| crystal | space group | functional | result |
|---|---|---|---|
| Au1 Pd1 Sn1 | I4mm | HSE06 | C33 188.1 GPa; C44 19.63 GPa; isotropic Poisson ratio (VRH) 0.434 |
| YNi2Ga2C | P4/mmm | HISS | C33 243.9 GPa; C44 92.57 GPa; isotropic Poisson ratio (VRH) 0.269; polycrystalline longitudinal sound velocity 6.050 km s⁻¹; S-wave velocity of the polycrystalline material 3.402 km s⁻¹; Debye characteristic temperature from elastic data 473.2 K |
| Li1 Na1 O4 Se1 | I4̄ | PBEsol | C33 34.74 GPa; C44 11.32 GPa; isotropic Poisson ratio (VRH) 0.361; polycrystalline longitudinal sound velocity 4.096 km s⁻¹; S-wave velocity of the polycrystalline material 1.910 km s⁻¹; Debye characteristic temperature from elastic data 259.7 K |
| Ca1 Cu4 Zn2 | I4/mmm | PBEsol | C33 186.5 GPa; C44 29.28 GPa; isotropic Poisson ratio (VRH) 0.336; polycrystalline longitudinal sound velocity 4.578 km s⁻¹; S-wave velocity of the polycrystalline material 2.275 km s⁻¹; Debye characteristic temperature from elastic data 312.9 K |
| CaMgSi2N4 | I-4 | PBEsol | C33 129.0 GPa; C44 128.3 GPa; isotropic Poisson ratio (VRH) 0.269; polycrystalline longitudinal sound velocity 8.785 km s⁻¹; S-wave velocity of the polycrystalline material 4.941 km s⁻¹; Debye characteristic temperature from elastic data 730.8 K |
| Br2 Cl1 Tl3 | P3̄m1 | LDA | C33 31.72 GPa; C44 20.45 GPa; isotropic Poisson ratio (VRH) 0.360; polycrystalline longitudinal sound velocity 2.416 km s⁻¹; S-wave velocity of the polycrystalline material 1.129 km s⁻¹; Debye characteristic temperature from elastic data 118.8 K |
| RuCu4Al5 | P4/mmm | PBEsol | C33 221.2 GPa; C44 106.5 GPa; isotropic Poisson ratio (VRH) 0.294; polycrystalline longitudinal sound velocity 6.159 km s⁻¹; S-wave velocity of the polycrystalline material 3.325 km s⁻¹; Debye characteristic temperature from elastic data 470.2 K |
| Ta3CrMo2 | P4/mmm | PBEsol | C33 399.3 GPa; C44 53.53 GPa; isotropic Poisson ratio (VRH) 0.357; polycrystalline longitudinal sound velocity 4.975 km s⁻¹; S-wave velocity of the polycrystalline material 2.343 km s⁻¹; Debye characteristic temperature from elastic data 313.6 K |
| Ba2 F2 O1 Se2 Ta2 | I4/mmm | PBEsol | C33 94.54 GPa; C44 42.36 GPa; isotropic Poisson ratio (VRH) 0.280; polycrystalline longitudinal sound velocity 4.165 km s⁻¹; S-wave velocity of the polycrystalline material 2.303 km s⁻¹; Debye characteristic temperature from elastic data 286.7 K |
| Pb2TiS3Se3 | P3m1 | LDA | C33 36.65 GPa; C44 4.12 GPa; isotropic Poisson ratio (VRH) 0.352 |
| Te4 Zr3 | R3̄m | rVV10 | C33 58.02 GPa; C44 9.23 GPa; isotropic Poisson ratio (VRH) 0.368 |
| C2 N1 Zr3 | P3̄m1 | PBEsol | C33 469.5 GPa; C44 192.4 GPa; isotropically averaged Drude plasma energy 5.166 eV; ħω_p,ab 5.562 eV; c-axis Drude plasma frequency 4.265 eV; ⟨ρλ⟩ (orientational average) 15.50 10⁻¹⁶ Ω m² |
| ordered Sr₀.₅Ca₀.₅RuGe | P4mm | PBEsol | C33 55.98 GPa; C44 26.92 GPa; isotropically averaged Drude plasma energy 1.714 eV; ħω_p,ab 2.009 eV; c-axis Drude plasma frequency 0.859 eV; ⟨ρλ⟩ (orientational average) 48.49 10⁻¹⁶ Ω m² |
| GaSbTeO6 | P312 | PBEsol | C33 36.51 GPa; C44 12.65 GPa; isotropic Poisson ratio (VRH) 0.311; polycrystalline longitudinal sound velocity 4.217 km s⁻¹; S-wave velocity of the polycrystalline material 2.207 km s⁻¹; Debye characteristic temperature from elastic data 298.7 K |
| As2 Au1 K4 Rb1 | R3̄m | PBEsol | C33 45.20 GPa; C44 3.43 GPa; isotropic Poisson ratio (VRH) 0.331 |
| NbTiSSe3 | P3m1 | rVV10 | C33 48.32 GPa; C44 5.06 GPa; isotropic Poisson ratio (VRH) 0.319 |
| Cd5 Se2 Te4 Zn1 | P3m1 | PBEsol | C33 78.81 GPa; C44 12.73 GPa; isotropic Poisson ratio (VRH) 0.349; polycrystalline longitudinal sound velocity 3.362 km s⁻¹; S-wave velocity of the polycrystalline material 1.618 km s⁻¹; Debye characteristic temperature from elastic data 172.3 K |
| As1 B2 Sb1 | R3m | PBEsol | C33 287.1 GPa; C44 90.97 GPa; isotropic Poisson ratio (VRH) 0.172; HV (empirical estimate) 15.12 GPa; polycrystalline longitudinal sound velocity 6.635 km s⁻¹; S-wave velocity of the polycrystalline material 4.177 km s⁻¹ |
| Au5 Cd1 | P6̄2m | PBEsol | C33 217.6 GPa; C44 25.38 GPa; isotropically averaged Drude plasma energy 8.181 eV; ħω_p,ab 7.964 eV; c-axis Drude plasma frequency 8.599 eV; ⟨ρλ⟩ (orientational average) 9.259 10⁻¹⁶ Ω m² |
| Hf3 Ru1 Zn2 | P4/mmm | PBEsol | C33 179.4 GPa; C44 81.77 GPa; isotropically averaged Drude plasma energy 2.350 eV; ħω_p,ab 2.270 eV; c-axis Drude plasma frequency 2.503 eV; ⟨ρλ⟩ (orientational average) 36.39 10⁻¹⁶ Ω m² |
| diindium pentatelluride | I4/m | r2SCAN | C33 54.34 GPa; C44 11.50 GPa; highest zone-center phonon frequency of the computed cell 191.3 1/cm; isotropic Poisson ratio (VRH) 0.171; polycrystalline longitudinal sound velocity 2.496 km s⁻¹; S-wave velocity of the polycrystalline material 1.572 km s⁻¹ |
| Au1 In1 Pd2 | P4/mmm | HSE06 | C33 154.3 GPa; C44 68.10 GPa; isotropic Poisson ratio (VRH) 0.409 |
| O1 Pt1 Ti2 Zr1 | I4/mcm | PBEsol | C33 299.4 GPa; C44 47.54 GPa; isotropic Poisson ratio (VRH) 0.350; polycrystalline longitudinal sound velocity 5.565 km s⁻¹; S-wave velocity of the polycrystalline material 2.676 km s⁻¹; Debye characteristic temperature from elastic data 368.8 K |
| Sb2 Sc1 V2 Zr1 | I4mm | HSE06 | C33 222.6 GPa; C44 57.07 GPa; isotropic Poisson ratio (VRH) 0.291; polycrystalline longitudinal sound velocity 5.515 km s⁻¹; S-wave velocity of the polycrystalline material 2.994 km s⁻¹; Debye characteristic temperature from elastic data 372.0 K |